Computed values

formula; case; theory; remark; ¹H isotropic hyperfine parameter a [MHz]; A_min(¹H) (hyperfine principal value of smallest magnitude) [MHz]; middle eigenvalue of the ¹H hyperfine matrix (ordered by magnitude) [MHz]; A_max(¹H) (hyperfine principal value of largest magnitude) [MHz]
amorphous InGaZnO4 of low density (4.75 g/cm³); "H atom (neighbours Ga at 1.82 Å (which has 3 O); nearest O at 2.50 and 2.68 Å; H at 0.884 Å) at an O vacancy holding two H (charge +1; as H2; the missing O was bonded to 2 In, 1 Ga and 1 Zn; nearest metals Zn at 2.2 Å, Ga at 2.3 Å, In at 2.6 Å, In at 2.6 Å and Ga at 3.2 Å)"; LAK on r2SCAN geometries; "not checked against measurements; a learned potential made the glass; this form is never the stable one in HSE06"; 55; 33.0; 34.0; 99.0